Lu (lutetium) (P6₃/mmc, hexagonal) / PET-OMat-S (machine-learned potential) (remark: without LO-TO splitting) / ω_max(Γ): 114 cm-1
Hf₂Cd (I4/mmm, tetragonal) / DFT (PBE) / average DOS within approximately ±0.2 eV of the Fermi level: 0.607 states/eV per atom / mean Fermi velocity ⟨vF⟩: 3.623 10⁵ m/s
Li2TaNbO6 (R3), -0.8% biaxial strain in the (0001) plane / DFT (PBEsol) / strain component in the direction normal to (0001): 0.492 %
CoMoSi₄ (Cmmm, orthorhombic) / r2SCAN meta-GGA (remark: doubtful) / enthalpy of formation: -0.10 eV atom⁻¹